## Ga2In≡As• dangling-bond center near the Al2O3/In0.5Ga0.5As(110) interface, 1.1 Å into the In0.5Ga0.5As from interface 2, the lower (110) face of In0.5Ga0.5As against Al2O3, total charge 0, reaction: As-H + H2O → As-OH + H2
RPBE results
remark: one path at one site in one model; an end point may not be fully relaxed; the path dips below its start; not checked against measurements
initial-state energy EIS referenced to the isolated neutral passivated dangling bond and H2O(g): 0.60 eV